First-principles data

compound & system & functional & remark & shortest Al-Al distance from the antisite atom [Å] & shortest Al-Ru distance from the antisite atom [Å] & Bader charge of the Al antisite atom [e] & Voronoi volume of the Al antisite atom [Å³] \\
\hline
atom of aluminum replacing ruthenium at the coincidence interface joining the (110) face of RuAl to the (0001) face of titanium & most stable site, one antisite atom per 1.26 nm², matched at 10:18 surface cells, rotated by 5.3°, Ti strained by -2.2% and -4.2% & DFT-r2SCAN & an idealized interface, with no sites tried inside the Ti; a lower structure may exist; a lower, rearranged form isn't counted & 2.69 & 2.80 & 0.90 & 14.4 \\
Al replacing Ru at the coincidence heterointerface of RuAl(110) and the Ta-terminated (0001) face of WC-prototype TaN & most stable site, one antisite atom per 1.51 nm², matched at 6:10 surface cells, rotated by 24.7°, TaN strained by 1.6% and -0.5% & DFT-r2SCAN & an idealized interface, with no sites tried inside the TaN & 2.67 & 2.76 & 0.99 & 14.4 \\